{"compound": "MgO", "space_group": "#225", "system": "Li-Na pair (Li_Mg–Na_Mg), charge -1, spin 1/2, about Cs symmetry, nucleus: Na with 6 O at 2.20 to 2.26 Å, part of the defect, 2.26 Å from the atom with the most spin", "method": "HSE06 hybrid DFT", "remark": "HSE06, which gave the structure, may spread the hole too far; the isotropic part lacks core polarization", "principal ²³Na hyperfine value (smallest in size) [MHz]": -2.47, "principal ²³Na hyperfine value (middle in size) [MHz]": -9.97, "principal ²³Na hyperfine value (largest in size) [MHz]": -10.1}
{"compound": "zincite (ZnO)", "system": "Cu-Na pair (Cu_Zn–Na_Zn), charge -1, spin 1/2, about Cs symmetry, nucleus: Na with 4 O at 2.18 to 2.22 Å, part of the defect, 3.11 Å from the atom with the most spin", "method": "HSE06 hybrid DFT", "remark": "the isotropic part lacks core polarization", "principal ²³Na hyperfine value (smallest in size) [MHz]": 0.43, "principal ²³Na hyperfine value (middle in size) [MHz]": -0.71, "principal ²³Na hyperfine value (largest in size) [MHz]": -1.51}